Calculated properties

## O-modified TiN(100) (N → 2 O, 11.2 per nm²), initially bare, recoil ejection of Ti from the surface, 11.6 eV Ti recoil perpendicular to and away from the surface, site 0.44 Å below the outermost atom, 5 Ti–O surface bonds, cell area 0.71 nm², 0 K, one run
r²SCAN molecular dynamics results
force pulling the Ti atom back toward the surface at 90.08 fs: 1.11 eV/Å
force pulling the Ti atom back toward the surface at 118.15 fs: 0.54 eV/Å
force pulling the Ti atom back toward the surface at 157.45 fs: 0.25 eV/Å

## orthorhombic TiSi (Pnma), Si vacancy hopping, self-diffusion, cell axes ordered b < c < a, chemical potentials bounded by the elemental phases or by the onset of spontaneous vacancy formation, other compounds not considered
r2SCAN results
remark: this method missed its lab check; diffusion in real samples may be far faster
activation energy for diffusion including vacancy formation in the titanium-rich limit: 4.12 eV
activation energy for diffusion including vacancy formation in the silicon-rich limit: 5.73 eV

## the gas-phase abstraction MoO2Br2 + GeH3 → MoO2Br + GeH3Br
r²SCAN-D4//ωB97X-D3(BJ) results
remark: the same calculation in ωB97M-V missed its lab check on transition metals' reaction enthalpies
enthalpy of reaction at 298 K: 23.6 kJ mol⁻¹

## amorphous In-Zn mixed oxide with a molar In-to-Zn ratio of 1:3, In atom (bonded to 6 O; 3.99 Å from the defect) at an O vacancy holding one H (charge -1; as H on metal; the missing O was bonded to 3 In and 1 Zn; nearest metals In at 1.6 Å, In at 2.0 Å, Zn at 2.3 Å, In at 2.7 Å and In at 3.6 Å)
r2SCAN results
remark: not checked against measurements; a learned potential made the glass; it may ionize in a larger cell; metals trap two of the electrons, and in HSE06 such forms are almost never as stable as charge +1; without the cell's charged background, about 0.2 eV higher per unit of positive charge; with the core hole its sign may differ
initial-state In 1s core-level shift (CLS) from the mean In binding energy in the defect-free film: -0.52 eV
change in the atom's initial-state In 1s binding energy on introducing the defect: 0.05 eV

## reaction Ni(iPr-dad)2* → Ni(CH3CH(CH3)NCHCHNC(CH3)CH3)(iPr-dad)* + H* on Ni/Si-terminated NiSi(111) precovered with 7.8 Ni per nm², 1.54 nm² cell, iPr-dad: 1,4-diisopropyl-1,4-diazabutadiene
harmonic transition-state theory on optB88-vdW//rev-vdW-DF2 results
remark: the same calculation in rev-vdW-DF2 missed its lab check on clean surfaces' barriers; the barrier may be too high, as the path starts above the reactants' lowest state; may be too fast, as any rise to the separated fragments isn't counted
decadic logarithm of the forward rate coefficient in s⁻¹ at 200 °C: 2.8
decadic logarithm of the forward rate coefficient in s⁻¹ at 300 °C: 4.6
decadic logarithm of the forward rate coefficient in s⁻¹ at 400 °C: 5.9
log10 of the reactive sticking coefficient at 300 °C: 0.0

## cubic GaAs (F-43m), Au on Ga's site at the Ga core of the 90° Shockley partial, Burgers vector 1/6⟨112⟩, line along ⟨110⟩, glide plane (111), core structure: glide set, with the double-period reconstruction, one defect per 16.0 Å of line
r2SCAN results
shortest interatomic distance from Au in the bulk crystal (charge state -1): 2.49 Å
net charge on the gold atom from Löwdin population analysis, for the bulk defect with total charge -1: 0.67 e
Hirshfeld moment on the Au atom in the bulk crystal (q = -1): 0.20 μ_B

## interstitial H near the interface of HfO2 on Ge(001), 0.2 Å into the amorphous HfO2 from interface 1, the upper (001) face of Ge against HfO2, bonded to 1 O at charge +1, bonded to 1 O at charge -1
HSE06 results
remark: one site in one model; its depth differs with its charge
net spin magnetic moment in charge state +1: 0.00 μ_B
closest-neighbor bond length of the H atom, to O, charge state +1: 0.964 Å
IAO partial charge on H (charge state +1): 0.38 e

## theta-Al₂O₃, F-F pair (F_O–F_O), charge -1, spin 1/2, on the O site with 3 Al at a mean 1.83 Å and the O site with 3 Al at a mean 1.79 Å, about C1 symmetry, nucleus: O with 3 Al at 1.79 to 1.84 Å, 3.36 Å from the atom with the most spin
PBEsol on HSE06 geometries results
a_iso(¹⁷O): -46.8 MHz
¹⁷O anisotropic hfi parameter (A∥ − a)/2: -4.06 MHz
¹⁷O CQ: 2.52 MHz
integrated spin magnetization in the atom's Voronoi volume: 0.035 electrons

## Pca2_1 Hf₀.₅Zr₀.₅O₂(111) ferroelectric capacitor with Pt(111) electrodes under short-circuit boundary conditions, 8 cation planes thick, ordered alloy, fcc Pt strained to the oxide's in-plane lattice, abrupt single-domain model, P relative to fluorite (cubic), interface that P is directed toward
r²SCAN+rVV10 results
remark: not checked against measurements; an electrode reconstructed
Zr(film)–Pt(electrode) contacts per unit interface area: 13.3 per nm²
shortest Zr(film)–Pt(electrode) distance: 2.88 Å
average contact length d_avg from zirconium in the film to platinum in the electrode: 3.25 Å

## amorphous In-Zn mixed oxide with a molar In-to-Zn ratio of 1:2, O atom (bonded to 3 In and 1 Zn; 2.37 Å from the defect) at an O vacancy with two H 4.1 and 4.2 Å away (charge 0; as two H on metals; the missing O was bonded to 4 In; the metals nearest to the vacant site are In at 2.3 Å, In at 2.6 Å, In at 2.6 Å, In at 2.8 Å and Zn at 3.0 Å)
LAK on r²SCAN geometries results
remark: such values missed their lab check; a learned potential made the glass
¹⁷O quadrupolar coupling constant C_Q: 2.60 MHz

## alpha-quartz SiO₂ (P3₂21), vacancy-P pair (Va_Si–P_Si), overall spin moment 1 μB when the defect charge is -2, 0 μB when it is -3, metastable arrangement when it is -2
DD-r²SCAN results
remark: one charge is never the lowest (negative U); an unsure charge correction; such values missed their lab check
vertical optical emission energy, conduction band to defect, charge -2 before capture: 2.32 eV
vertical electron photoionization energy of the defect in charge state -3: 5.24 eV
Eem for hole capture at q = -3 (vertical, if radiative): 5.34 eV
vertical hole photoionization energy of the defect in charge state -2: 8.26 eV

## a-InGaZnO₄ with 6.9 surface OH sites per nm², band of the rock of CH3 bonded to C (mixed with the twist of CH2 bonded to C and Zn; the higher in wavenumber of 2 such; one mode per cell) at the reacting site before the step O-H* + O-ZnEt* → (O)2Zn* + C2H6 (earlier: ZnEt2 binds at O-H and loses Et as C2H6), slab model with a cell area of 1.2 nm²
PBEsol results
remark: such values missed their lab check in r2SCAN+rVV10; one small patch, and a learned potential made the glass
harmonic normal-mode frequency: 1200 cm^-1

## reaction Pt(CH3)3(Cp)* → Pt(CH3)2(Cp)* + CH3* on Si-terminated PtSi(011) (axes b < a < c) precovered with 5.7 Cl per nm², periodic surface cell of 1.58 square nanometres
rev-vdW-DF2 results
remark: this method missed its lab check on clean surfaces' barriers; the surface itself rearranges; it binds differently on the clean surface
ΔEa,app (covered − clean), with gas-phase reference states: 1.05 eV

## otherwise Cl-covered Si(001)-2×1, reaction I* + H* → HI(g) (recombinative desorption) at the two atoms of one dimer (Si-I and Si-H), 2.36 nm² cell
RPBE//r²SCAN+rVV10 results
remark: not checked against measurements
reaction energy ΔE with the products at infinite separation: 2.31 eV
ΔE_rxn to the adsorbed products, prior to product desorption: 2.16 eV
desorption energy of the gas-phase product: 0.15 eV

## the gas-phase protolysis NbCp(CO)4 + HI → NbI(CO)4 + CpH
ωB97X-D3(BJ) results
distance between the newly bonded Nb and I atoms in the first product: 2.64 Å
Mayer bond order of the first product's new niobium–iodine bond: 1.04
Hirshfeld charge of Nb in the first product: 0.36 e
r_H–C (new bond in product 2): 1.11 Å
H–C Mayer bond order in the second product (new bond): 0.92

## aniline adsorbed on hydroxylated monoclinic ZrO2(001), with 7.5 bridging OH per nm², molecular adsorption, coverage 0.93 nm⁻²
r²SCAN+rVV10 results
d_min(N_ads-Zr_surf): 2.47 Å
minimum H-bond length, adsorbate N-H···O (H···acceptor distance): 2.19 Å
largest adsorption-induced change in C-N bond length: 0.028 Å
largest adsorption-induced change in N-H bond length: 0.013 Å

## orthorhombic Mo₂C (Pbcn), Cr diffusion via vacancies, substituting for Mo, with an Mo vacancy partner, cell setting a < c < b
RPBE on r²SCAN geometries results
remark: not checked against measurements
solute–vacancy binding energy (positive = attractive): 0.14 eV

## initially bare rutile TiO2(110), after replacing 2.6 O per nm² by S, 1.15 nm² cell
r²SCAN+rVV10 results
remark: from a provisional projection; sensitive to the slab's thickness
average Ti-O back-bond ICOHP before surface modification (bonds that stay intact, surface Ti that receives 1 added S): -3.95 eV
⟨ICOHP⟩ of intact Ti–O backbonds, after modification, surface Ti with 1 added S: -4.25 eV

## wurtzite GaN, Mg-Mg pair (Mg_Ga–Mg_Ga), charge -1, spin 1/2, about Cs symmetry, nucleus: N with 2 Ga at 1.93 Å and 2 Mg at 2.10 to 2.14 Å, with the most spin
HSE06 results
¹⁴N principal hyperfine coupling constant (smallest in magnitude): -14.0 MHz
¹⁴N A-tensor eigenvalue of intermediate magnitude: -14.1 MHz
largest-magnitude principal component of the nitrogen-14 hyperfine interaction: 85.8 MHz
part of the ¹⁴N hyperfine constant a_iso due to core-electron spin polarization: -33.7 MHz

## hexagonal Ti₅Si₃ (P6₃/mcm), La diffusion via vacancies, substitutional on the Ti site, paired with V_Ti
RPBE on r²SCAN geometries results
remark: the same calculation in r2SCAN missed its lab check; an upper bound
activation energy of diffusion at a fixed vacancy concentration: 2.29 eV

## amorphous Ga-Zn oxide (Ga:Zn = 2:1), H atom (neighbours Ga at 1.56 Å (which has 3 O); nearest O at 2.60 and 2.62 Å) at an O vacancy holding one H (charge -1; as H on metal; the missing O was bonded to 3 Ga; nearest metals Ga at 1.2 Å, Ga at 1.8 Å, Ga at 2.8 Å, Ga at 2.9 Å and Zn at 3.5 Å)
LAK on r²SCAN geometries results
remark: such values missed their lab check, which had only other elements; a learned potential made the glass; metals trap two of the electrons
NQCC C_Q for ²H: 0.082 MHz
asymmetry parameter η of the electric field gradient tensor: 0.04

## C on Ga's site with added H near the interface of Al2O3 on GaN(0001), d = 5.9 Å into GaN, interface 1: Ga-polar GaN(0001)/Al₂O₃
r2SCAN results
remark: one site in one model; the passivant doesn't stay bonded at the defect; this method missed its lab check
d(N-H), q = +2: 1.008 Å
harmonic N-H stretching-mode wavenumber (q = +2): 3580 cm^-1
N-H stretching-mode wavenumber including anharmonicity, charge state +2: 3422 cm^-1
harmonic N–²H stretching frequency, charge state +2: 2616 cm^-1
anharmonic N-D stretch wavenumber at charge state +2: 2531 cm^-1

## rutile GeO₂ (P4₂/mnm), Ag substituting for Ge, charge 0, spin 1/2, about D2h symmetry, nucleus: O with 2 Ge at 1.86 to 1.90 Å and 1 Ag at 1.97 Å, 1.97 Å from the atom with the most spin, mean of 4 alike
DD-PBE0 on HSE06 geometries results
a_iso(¹⁷O): -18.8 MHz
¹⁷O anisotropic hfi parameter (A∥ − a)/2: -7.26 MHz
¹⁷O CQ: 10.3 MHz
integrated spin magnetization in the atom's Voronoi volume: 0.038 electrons

## reaction Rh(CH2CHCHCH2)(Cp)* + O* → Rh(Cp)* + CH2CHCH(CH2)O* on Rh(100)
harmonic transition-state theory on r²SCAN+rVV10//rev-vdW-DF2 results
remark: the same calculation in rev-vdW-DF2 missed its lab check on barriers; an adsorbate's ring lies on the surface, and has nearly left its metal; the saddle is only one stage's, and another may be higher; a lower path, on which other bonds change too, may exist; DFT didn't follow the whole path
base-10 logarithm of the per-site forward rate constant in s⁻¹ at 200 °C and unit coverages: -17.7
base-10 logarithm of the per-site forward rate constant in s⁻¹ at 300 °C and unit coverages: -12.7
base-10 logarithm of the per-site forward rate constant in s⁻¹ at 400 °C and unit coverages: -9.1

## cubic In₂O₃, H-C pair (Hᵢ–C_O), total spin moment of 1 μB in the 0 charge state and 0 μB in the -1 charge state
HISS results
remark: one charge is never the lowest (negative U); the host also self-traps holes; such values missed their lab check
Eem for hole capture at q = -1 (vertical, if radiative): 1.82 eV

## gaseous W(CO)5(PMe3), name: pentacarbonyl(trimethylphosphine)tungsten
ωB97M-V//ωB97X-D3(BJ) results
contribution of tungsten 5d atomic orbitals to the molecular orbital that loses an electron on vertical ionization: 63 %
contribution of oxygen 2p atomic orbitals to the molecular orbital that loses an electron on vertical ionization: 18 %
contribution of carbon 2p atomic orbitals to the molecular orbital that loses an electron on vertical ionization: 15 %
root-mean-square radius of the orbital emptied on vertical ionisation: 2.0 Å

## amorphous Ga-Zn mixed oxide with a molar Ga-to-Zn ratio of 1:1, O atom (bonded to 1 Ga and 2 Zn; 3.33 Å from the defect) at an O vacancy holding two H (charge 0; as two H on metals; the missing O was bonded to 2 Ga and 1 Zn; nearest metals Ga at 1.8 Å, Ga at 1.9 Å, Zn at 2.4 Å, Zn at 2.6 Å and Ga at 3.4 Å)
HSE06 on r²SCAN geometries results
remark: such values missed their lab check; a learned potential made the glass; includes a lasting rearrangement of the glass
¹⁷O quadrupolar coupling constant C_Q: 5.35 MHz

## amorphous HfO₂ surface with OH at an areal density of 6.7 nm⁻², C atom (bonded to 3 H and Si; one of 2 alike) of intact adsorbed SiMe2Cl2, surface concentration Γ = 0.84 nm⁻²
HSE06 ΔSCF on r²SCAN+rVV10 geometries results
remark: not checked against measurements; one small patch, and a learned potential made the glass; at best metastable, as a reacted form is lower; a bond of the surface opens
core-level C 1s binding-energy shift (relative to C bonded to 3 H and Si in gaseous SiMe2Cl2): -1.55 eV

## tetragonal TiAl (P4/mmm), L1_0, uniaxial tensile stress along [110] with the remaining stress components relaxed to zero
PBEsol results
remark: not checked against measurements; in r2SCAN an instability sets in before the peak
engineering strain corresponding to the ideal tensile strength: 13.8 %

## additional rhodium atom in the amorphous GeSe matrix, charge state +1, averaged over cells
HSE06 on r²SCAN geometries results
remark: not checked against measurements; a learned potential made the glass; a saddle is unconfirmed
diffusion barrier for 10 Å of travel starting at the global-minimum site: 2.32 eV

## one Zr atom on free-standing monolayer 1T-HfSe2 with two Se vacancies, one in each face and as close as they can be
RPBE on r²SCAN+rVV10 geometries results
remark: the same calculation in r2SCAN+rVV10 missed its lab check; the empty opening is metastable
Eb at the lowest-energy site, relative to the free atom (positive = bound): 4.71 eV
transition-state energy relative to the isolated atom, for passage through the sheet: -3.39 eV
energy relative to an adatom on the pristine sheet at its deepest site: -0.33 eV
energy change from an adatom on the pristine sheet to the transition state for crossing the sheet: 0.99 eV

## Re_Ti in a-Ti₄₂Si₈N₅₀, arithmetic mean over sites
RPBE on r²SCAN geometries results
remark: not checked against measurements; a learned potential made the glass; the electronic state varies in some hops; other atoms move most in some hops; sites were chosen for an easy hop of the host's atom
relative activation energy for vacancy hopping vs Ti (barrier difference less binding): 0.27 eV